Calculated properties

Ta₅Mo₂ [I4/mmm] by EAM (force field) (remark: without LO-TO splitting) -> maximum zone-center phonon frequency (no LO-TO splitting) 205 cm-1
Ti₃V₂C₅ [C2/m], neutral vanadium on the Ti site (site 2 of 2), 30-atom cell, from the pure elements by PBEsol -> energy of formation 0.83 eV
D019 trititanium aluminide, Rh replacing Ti (Rh_Ti), 1 in 18 by HSE06 (remark: doubtful: it includes the strain energy of another functional's geometry) -> substitution energy E_sub -0.86 eV
HfZr₆N₇ [I4/mmm], C replacing N (C_N) (site 1 of 4), 14.3% C by SCAN -> DOS within ~0.4 eV of EF 0.294 states/eV per atom
Ca₆Cu₂PdAu₃ [Cmmm] by r2SCAN -> speed of sound (shear waves, polycrystal) 1.856 km s⁻¹, Debye characteristic temperature from elastic data 218.3 K
Ag2CrGaF8 [Cmmm], (010) surface, 7.6 Å film by r2SCAN -> magnetic moment 0.25 μ_B/atom
YSc₄AlN₆ [P3m1], neutral Y on the Al site (Y_Al), 48-atom cell by r2SCAN -> mean radial displacement of the defect's first coordination shell (positive outward) 0.131 Å, max. displacement of host atoms 0.135 Å
Sn₂Ge₄SeTe₅ [P3m1], Ag replacing Sn (Ag_Sn) (3-fold site), 1 in 6 by PET-OMAD-S (machine-learned potential) -> substitution energy E_sub 0.59 eV
FrKAu₄P₂ [I4̄m2] by r2SCAN -> lattice parameter along the a axis 6.077 Å, cell length c 14.19 Å
orthorhombic strontium hafnate [Pnma], Mg replacing Hf (Mg_Hf), 1 in 8 by WC -> total spin magnetic moment of the cell 2 Bohr magnetons, maximum site-projected spin moment 0.260 Bohr magnetons
NaLiMnI₂Br₂ [C2] by LDA -> direction-averaged hole mass mh (harmonic mean) 2.605 m0, maximum site-projected spin moment 4.187 Bohr magnetons
ordered Mg₀.₅Zn₀.₅Pd [I4/mmm], neutral Mg on the Zn site (Mg_Zn), 32-atom cell by PBEsol -> DOS within ~0.4 eV of EF 0.253 states/eV per atom